Simulation summary

GGA-PBEsol predicts that Al3AsSb2 (space group Cm, #8) has a mean distance between the Al site and its first-shell neighbors of 2.967 Å.
GGA-PBEsol gives Pd2Cd (space group C2/m, #12) a DOS within ~0.2 eV of E_F of 0.449 states/eV per atom, a modulus of rigidity (Hill average) of 48.61 GPa, a Young's modulus (Voigt–Reuss–Hill average) of 132.1 GPa, a ν_H of 0.358, a longitudinal wave velocity of the polycrystalline aggregate of 4.398 km/s and a polycrystalline transverse sound velocity of 2.067 km/s.
HSEsol gives ordered Li3As0.5Sb0.5 (space group P-6m2, #187) a calculated electronic band gap of 0.8 eV.
GGA-PBEsol predicts that ordered Zr0.5Ti0.5S2 (space group I-4, #82) has an atomic volume of 26 Å³/atom.